DFT results

Cs$_{3}$RbC$_{4}$O$_{4}$ (Amm2, No. 38); RS-DDH; calculated VBM–CBM gap 4.73 eV
MgAgSn (F$\bar{4}$3m, No. 216); DFT (r2SCAN); cell length a 6.480 angstrom; crystallographic density D$_{x}$ 6.125 g cm⁻³; average nearest-neighbor distance 2.806 angstrom; shortest nearest-neighbor distance 2.806 angstrom
YCo$_{2}$In (Pmma, No. 51), silver-for-indium substitution (Ag$_{In}$), 1/8 substitution; r2SCAN+rVV10 (remark: doubtful: it includes the strain energy of another functional's geometry); ΔE$_{sub}$ 0.31 eV
Zr$_{3}$Ni$_{4}$Sb$_{2}$As$_{2}$ (Fmm2, No. 42), neutral nickel-on-zirconium antisite defect (Ni$_{Zr}$) (10-fold site), 33-atom supercell, elemental reference states; r2SCAN+rVV10 (remark: doubtful: it includes the strain energy of another functional's geometry); E$_{form}$ 4.03 eV
BiSF (P3m1, No. 156), 2D sheet, 3-layer slab; HSE12 (remark: doubtful); electron affinity 6.74 eV
HgZn$_{7}$S$_{7}$Te (Pm, No. 6), indium-for-zinc substitution (In$_{Zn}$) (site 7 of 7), 1/14 substitution; DFT (PBEsol); ΔE$_{sub}$ 1.63 eV
Zr$_{3}$Fe$_{2}$Cu (101) (P4/mmm, No. 123), 8.9 Å thick layer; hybrid DFT (HSE06) (remark: doubtful: it includes the strain energy of another functional's geometry); surface energy 2.37 J m⁻²
pentamagnesium digallide (Mg$_{5}$Ga$_{2}$) (C2/c, No. 15), (001) slab, 9.1 Å thick layer; DFT (r2SCAN); calculated VBM–CBM gap 0.00 eV
Rb$_{2}$NaHoF$_{6}$ (I4/m, No. 87); HISS; calculated largest spacing between adjacent energy levels near the Fermi level 8.651 eV; calculated HOMO-LUMO gap 8.651 eV; largest local magnetic moment (spin contribution) 3.932 μ_B
ZrTiMo$_{2}$C$_{4}$ (P$\bar{1}$, No. 2), niobium-for-zirconium substitution (Nb$_{Zr}$), 1/4 substitution; hybrid DFT (HSE06); near-Fermi-level density of states (DOS, window half-width ≈ 0.4 eV) 0.220 states/eV per atom
LaFeIrSi$_{2}$ (100) (I$\bar{4}$m2, No. 119), 8.1 Å thick layer; hybrid DFT (HSE06) (remark: doubtful: it includes the strain energy of another functional's geometry); surface energy 1.15 J m⁻²
Mg3Cd3Se4Te2 (P1), neutral Mg vacancy (site 1 of 3), 24-atom cell, from the pure elements; vdW-DF2 (remark: doubtful: it includes the strain energy of another functional's geometry); E$_{form}$ 4.09 eV